Computed values

With PBEsol, we obtain for C2 Cr1 Sc1 (space group Pmmn) a shear modulus of 132 GPa and a Young's modulus of 330 GPa.
Calculations on Cu1 Ni3 Si4 Ta4 (space group Pm) with r2SCAN yield a shear modulus of 110 GPa and a Young's modulus of 284 GPa.
Calculations on Na3NbO4 (space group Pmn21) with r2SCAN yield a shear modulus of 16.3 GPa and a Young's modulus of 43.6 GPa.
Calculations on C2 Cd1 Mg1 O6 (space group P$\bar{1}$) with r2SCAN yield a shear modulus of 49 GPa and a Young's modulus of 128 GPa.
In experiments on KNiF3 (Pm-3m), the shear modulus is 45.6 GPa (perovskite, 298 K, Hill average of measured single-crystal constants, ultrasonic pulse). With r²SCAN+U, we obtain for perovskite KNiF3 (space group Pm-3m) a shear modulus of 46 GPa and a Young's modulus of 117 GPa.
With r2SCAN, we obtain for La5 Na1 O18 Ti5 (space group R3) a shear modulus of 82 GPa and a Young's modulus of 212 GPa.
Calculations on B2 Gd1 Ni3 (space group P6/mmm) with r2SCAN yield a shear modulus of 88.7 GPa and a Young's modulus of 231 GPa.
With r²SCAN+rVV10, we obtain for PbF4 (space group I41/amd) a shear modulus of 31.4 GPa and a Young's modulus of 81.6 GPa.